DFT results

With LAK on r2SCAN geometries, we obtain for an In atom (bonded to 5 O at 2.12 to 2.16 Å) (the lower in coupling of 2 such) in amorphous indium gallium zinc oxide with an atomic ratio of In:Ga:Zn = 4:2:3 (defect-free, melt-quenched sample 6) (remark: such values missed their lab check, which had only other elements; a learned potential made the glass) a C_Q(¹¹⁵In) of -123 MHz.
With r2SCAN meta-GGA, we obtain for an In atom (bonded to 5 O; to 6 O without the defect; 2.55 Å from the defect) at an O vacancy holding one H (charge -1; as H on metal; the missing O was bonded to 3 In and 1 Ga; nearest metals In at 2.0 Å, Ga at 2.1 Å, In at 2.5 Å, In at 3.3 Å and In at 3.6 Å) in amorphous In-Ga oxide (In:Ga = 3:1) (remark: such values missed their lab check, which had only other elements; a learned potential made the glass; it may ionize in a larger cell; metals trap two of the electrons, and in HSE06 such forms are almost never as stable as charge +1; includes a lasting rearrangement of the glass) a C_Q(¹¹⁵In) of 206 MHz and an asymmetry parameter η of the electric field gradient tensor of 0.73.
Calculations on an In atom (bonded to 5 O at 2.06 to 2.25 Å) in amorphous InGaZnO4 (defect-free, quenched sample 4) with LAK on r2SCAN geometries (remark: such values missed their lab check, which had only other elements; a learned potential made the glass) yield a C_Q(¹¹⁵In) of -170 MHz.
With HSE06 on r2SCAN geometries, we obtain for an In atom (bonded to 5 O; to 6 O without the defect; 3.03 Å from the defect) at interstitial H (charge -1; as H on metal; nearest metals In at 1.9 Å, In at 2.0 Å, In at 2.9 Å, In at 3.0 Å and In at 3.2 Å) in amorphous form of In2O3 (remark: such values missed their lab check, which had only other elements; a learned potential made the glass; usually not the lowest form at this charge; the sign means little, as η is near 1) a C_Q(¹¹⁵In) of -106 MHz.
Calculations on an In atom (bonded to 6 O at 2.10 to 2.32 Å) (the lower in coupling of 2 such) in amorphous In-Ga-Zn oxide (In:Ga:Zn = 10:1:1) (defect-free, quenched sample 2) with r2SCAN with semicore states (remark: such values missed their lab check, which had only other elements; a learned potential made the glass) yield a C_Q(¹¹⁵In) of -173 MHz.
Calculations on an In atom (bonded to 5 O; 3.78 Å from the defect) at an O vacancy (charge +2; the missing O was bonded to 3 In and 1 Ga; nearest metals Ga at 2.1 Å, In at 2.5 Å, In at 2.5 Å, In at 2.6 Å and Zn at 2.8 Å) in amorphous indium gallium zinc oxide with an atomic ratio of In:Ga:Zn = 4:1:1 with LAK on r2SCAN geometries (remark: such values missed their lab check, which had only other elements; a learned potential made the glass) yield a C_Q(¹¹⁵In) of -99 MHz.
Calculations on an In atom (with a share of the trapped electrons; neighbours O at 2.12, 2.15, 2.19 and 2.29 Å; nearest metal Ga at 2.53 Å; 1.76 Å from the defect) at an O vacancy holding one H (charge -1; as H on metal; the missing O was bonded to 1 In, 2 Ga and 1 Zn; nearest metals Ga at 1.6 Å, In at 1.8 Å, Ga at 2.1 Å, Zn at 2.6 Å and Zn at 3.6 Å) in amorphous indium gallium zinc oxide with an atomic ratio of In:Ga:Zn = 1:2:1 with LAK on r2SCAN geometries (remark: such values missed their lab check, which had only other elements; a learned potential made the glass; metals trap two of the electrons, and in HSE06 such forms are almost never as stable as charge +1) yield a C_Q(¹¹⁵In) of -270 MHz and an asymmetry parameter η of the electric field gradient tensor of 0.74.
With HSE06 on r2SCAN geometries, we obtain for an In atom (bonded to 6 O at 2.08 to 2.26 Å) in amorphous In-Ga-Zn oxide (In:Ga:Zn = 2:2:1) (defect-free, quenched sample 2) (remark: such values missed their lab check, which had only other elements; a learned potential made the glass) a C_Q(¹¹⁵In) of -255 MHz.